w-AlN with 18.8% Ge and 6.25% compensating vacancies on the cation sublattice, zero stress, single Al₃₆Ge₉N₄₈ SQS, lowest-energy unconstrained switching path found, 48 f.u. reversed; r²SCAN+rVV10; cell volume per cation at the saddle point: 21.36 Å3; c/a ratio in the transition-state geometry: 1.621; calculated band gap Eg (at the transition state): 2.95 eV
single hydrogen atom at an oxygen vacancy site in amorphous In-Ga-Zn oxide, cation ratio In:Ga:Zn = 2:1:3, charge state +1, H bonded to two In atoms (1.89 and 2.08 Å), closest O 2.67 Å away from H; r2SCAN meta-GGA (remark: a learned potential made the glass; this method's wavenumbers just missed their lab check); ω_max of H (harmonic): 1295 cm^-1; Bader charge on H: -0.47 e
W native oxide, modeled as a-WO₃ with 4.1 OH/nm², reaction [C4H9O3P]H* + MoCl5 → [C4H9O3P]MoCl4* + HCl at a full inhibitor layer of butylphosphonic acid (bound by BuPO3H2 + OH* → PC4H10O3* + H2O; 1.4 per nm²), in-plane cell area 1.46 nm², pressure of the gas 10 Pa; transition-state theory on HSE06-D3(BJ)//r²SCAN+rVV10 (remark: not checked against measurements; a chelated product may be lower; no saddle was found; one patch of a glass that a learned potential made; the products lie above the transition state; with estimated vibrations); log10 of the net turnover frequency in s⁻¹ at 250 °C, neglecting competing reactions: 1.8; log10 of the net turnover frequency in s⁻¹ at 400 °C, neglecting competing reactions: 1.9; log10 of the net turnover frequency in s⁻¹ at 550 °C, neglecting competing reactions: 2.0
HfF₄ surface with (100) orientation, reaction Hf(CF3COO)3* + F* → Hf vacancy + HfF(CF3COO)3(g) at a top Hf atom (originally bonded to 6 F), 1.52 nm² slab cell; r²SCAN+rVV10 (remark: not checked against measurements); E_des of the etch product: 5.31 eV
4H-SiC (0001) surface with the remaining sites H-covered, reaction SiCl2(g) → SiCl2* (addition to dangling bonds; one Si atom bonds to the bare site) at a bare Si atom, Si-H at a neighbouring site, 0.98 nm² periodic surface cell; r²SCAN+rVV10; length of the newly formed Si-Si bond in the product: 2.45 Å
amorphous 1:2:1 indium-gallium-zinc oxide, O vacancy (charge +1; the missing O was bonded to 3 Ga; nearest metals Ga at 1.8 Å, Ga at 1.8 Å, Ga at 2.4 Å, Ga at 3.3 Å and Zn at 3.4 Å); LAK on r²SCAN geometries (remark: not checked against measurements; a learned potential made the glass; this form is never the stable one in HSE06); rms width of the whole ESR spectrum from In, Ga and H hyperfine coupling: 51.7 mT; rms width of the whole ESR spectrum from In, Ga and H hyperfine coupling with the dominant nucleus omitted: 18.9 mT; participation ratio P of the spin distribution (~170-atom cell, whole cell = 1): 0.046
monoclinic HfO₂, silicon replacing hafnium paired with silicon replacing hafnium (SiHf–SiHf), charge 0, atom: Si with 5 O at 1.72 to 1.91 Å, part of the defect; PBEsol ΔSCF on r²SCAN geometries (remark: such values missed their lab check; the frozen core may make Si's shifts 10 to 20% too large); Si 2p core-level binding energy shift relative to substitutional Si on the Hf site in charge state 0: -0.04 eV
β-Si₃N₄, silicon self-interstitial (Siᵢ), spin magnetic moments of 0 and 1 μB in charge states +2 and +1, respectively; r2SCAN meta-GGA (remark: such barriers missed their lab check, and real ones can be far lower); classical hole-capture energy barrier from the crossing of the configuration-coordinate curves, initial charge +1: 0.58 eV; Marcus-theory energy barrier to hole capture, initial charge +1: 0.28 eV
perovskite phase of CaTiO₃, (001) film clamped to the lattice of SrRuO3, space group Pmn21; r²SCAN+rVV10 (remark: not checked against measurements); strain energy relative to the unstrained cell: 68.7 meV per formula unit; in-plane stress (σxx + σyy)/2 (tensile positive): 6.5 GPa; in-plane biaxial strain (tensile positive): 2.65 %
gaseous CuH(hfac), name: (hexafluoroacetylacetonato)hydridocopper; ωB97M-V//ωB97X-D3(BJ) (remark: not checked against measurements; the double hybrid and the other functionals disagree); vertical electron affinity: 2.39 eV; adiabatic EA: 2.91 eV; vertical electron detachment energy of the anion: 3.54 eV
Mo–O bond scission in MoO* to give Mo* and O* on C-modified Mo(110) (7.1 C adatoms per nm²), slab cell with a surface area of 1.12 nm²; harmonic transition-state theory on optB88-vdW//rev-vdW-DF2 (remark: the same calculation in rev-vdW-DF2 missed its lab check on clean surfaces' barriers; the surface itself rearranges; the layer rearranges into a lower form than its reference; the layer has a lower arrangement that the search missed; the layer rearranges into a higher form than its reference, and a lower one may exist; the search may have missed a lower arrangement of the layer; may include a further rebuilding of the surface; only an estimate, as no saddle converged); 300 °C reverse rate constant per site at unit coverages, log10(k/s⁻¹): 4.7
vacancy of S beside a vacancy of S across the layer in free-standing monolayer 2H-WS2; HSE06 hybrid DFT (remark: such values missed their lab check); (0/-1) acceptor level above the valence band: 1.91 eV; (0/-1) acceptor level below the conduction band: 0.45 eV; vacuum-aligned ε(0/-1): -4.20 eV
gas-phase dissociative ionization e⁻ + MgH(NEtMe) → Mg(NEtMe) + H⁺ + 2 e⁻; B2GP-PLYP-D3(BJ)//ωB97X-D3(BJ) (remark: not checked against measurements); thermochemical threshold at 0 K: 16.46 eV
Cu(111) (clean surface), ordered monolayer of the alkyne C10H18 (R-C≡CH → RCC* + ½ H2, R = octyl), molecules packed at 5.21 per nm², 2 to a cell; BEEF-vdW on rev-vdW-DF2 geometries (remark: this kind of calculation missed its lab check; such changes were mostly too negative); ΔWF upon coating: -1.81 eV
hexagonal GaN (P6₃mc), wurtzite, equibiaxial tensile strain in the (112̄0) plane, out-of-plane stress relaxed; HSE06 on r²SCAN geometries (remark: past the first instability in r2SCAN; on a coarse k-mesh that may miss the band edges); bandgap at the r2SCAN peak stress: 0.38 eV
InGaZnO4 (P2/m), Rh on Ga's site, Ga and Zn ordered in rows, charge +1, spin 1/2, about Cs symmetry, nucleus: Zn with 4 O at 1.96 to 2.06 Å, 3.42 Å from the atom with the most spin, mean of 2 alike; HSE06 hybrid DFT (remark: the isotropic part lacks core polarization); zinc-67 hyperfine interaction along the principal axis of weakest coupling: 3.18 MHz; principal component of A(⁶⁷Zn) with the second-largest absolute value: 3.24 MHz; ⁶⁷Zn HFC tensor eigenvalue of greatest magnitude: 6.20 MHz
breaking of the silicon-silicon bond in SiH₂(OH)-SiH₂OH (a molecular model of silicon) by the F⁻ ion in water, 3 additional explicit waters, etchant concentration 1 mol/L, associative mechanism, alternative to the lowest-energy path located; r²SCAN-D4/SMD//B3LYP-D4 (remark: this method missed its lab check); ΔG‡(25 °C, largest rise from reactants or any earlier minimum): 73.4 kJ/mol
cubic W (Im3̄m), freestanding 0.67-nm-thick (110)-oriented thin film, 3-atomic-layer slab, ordered N adsorption on the top side at a coverage of 7 × 10¹⁴ atoms/cm², conduction along [11̄1̄] at 300 K; PBEsol + non-self-consistent spin-orbit coupling on rescaled r²SCAN geometries (remark: not checked against measurements); Sharvin conductance per unit width with EF shifted by -0.2 eV: 7.66 G₀/nm; Sharvin conductance per unit width with EF shifted by -0.1 eV: 7.97 G₀/nm; Sharvin conductance per unit width with EF shifted by +0.1 eV: 6.93 G₀/nm; Sharvin conductance per unit width with EF shifted by +0.2 eV: 6.98 G₀/nm
transition state in the aqueous cleavage of the In-O bond of In(OH)2(H2O)-OSn(OH)3 (a cluster model of an oxide of In, Ga, Zn or Sn, such as IGZO or ITO) by water, 3 further explicit waters, in pure water, hydrolysis; at this point: In-O breaks; B3LYP-D4/C-PCM; interatomic distance r(In-O) for the bond to the departing group: 2.971 Å; imaginary-mode frequency νi (magnitude): 93 cm^-1
Cu2O (Pn-3m), Cl on O's site next to interstitial H, in its lowest form at each charge; HSE06 hybrid DFT (remark: not checked against measurements); (+1/0) donor level above the valence band: 0.41 eV; pressure derivative of the (+1/0) level position above the valence-band maximum: -1 meV/GPa; pressure coefficient of the (+1/0) transition level relative to the conduction band, as depth below the CBM: 25 meV/GPa
the gas-phase dissociative ionization e⁻ + P(SH)3 → P(SH)2 + SH⁺ + 2 e⁻; B2GP-PLYP-D3(BJ)//ωB97X-D3(BJ) (remark: not checked against measurements); thermochemical threshold at 0 K: 12.82 eV
monolayer puckered GeSe (free-standing) containing N_Se; HSE06 hybrid DFT (remark: such sites, shapes and spins missed their lab check); total magnetic moment (spin only) in charge state +1: 0.0 μB; distance from N to the nearest Ge atom, charge state q = +1: 1.75 Å; N Bader charge, charge state +1: -1.51 e; total magnetic moment (spin only) in charge state 0: 1 μB; distance from N to the nearest Ge atom, charge state q = 0: 1.84 Å; N Bader charge, charge state 0: -1.56 e
vacancy-compensated La-doped Pca2₁ ZrO₂ (La on 6.25% of cation sites, vacancies on 1.56% of O sites) with the dopants filling adjacent cation planes normal to b in turn, zero external stress, Zr₃₀La₂O₆₃ periodic cell, one domain, index 1 for the long axis and 3 for the polar axis, pointing along P relative to fluorite; r²SCAN+rVV10 (remark: not checked against measurements); d33: -3.5 pm/V; d31: -3.4 pm/V; d32: -2.5 pm/V; d15: -4.9 pm/V; d24: 8.5 pm/V; effective d33,f of a film clamped by its substrate, along c: -5.35 pm/V
gas-phase reaction Zr(N(CH3)2)4 + SiH(NH2)3 → ZrH(N(CH3)2)3 + Si(NH2)3(N(CH3)2), second reactant: a molecular model of a hydride on nitride; surface modeled: silicon nitride; transition-state theory with Eckart tunneling on PW6B95-D3(BJ)//ωB97X-D3(BJ) (remark: not checked against measurements; another of the model's groups binds in the highest saddle, which may lie too low; overstated, as the saddle lies below the reactants); log10 of the high-pressure-limit rate constant (cm³ molecule⁻¹ s⁻¹) at 100 °C: -13.8; log10 of the high-pressure-limit rate constant (cm³ molecule⁻¹ s⁻¹) at 200 °C: -13.3; log10 of the high-pressure-limit rate constant (cm³ molecule⁻¹ s⁻¹) at 300 °C: -13.8; log10 of the high-pressure-limit rate constant (cm³ molecule⁻¹ s⁻¹) at 400 °C: -14.2